| formula | space group | functional | calculated band gap [eV] |
|---|---|---|---|
| GaAgCl4 | I-4 | HSE06 | 4.96 |